Task: estimate the PBEsol result for InAgAuY (F-43m).
Answer: E_f -0.6 eV per atom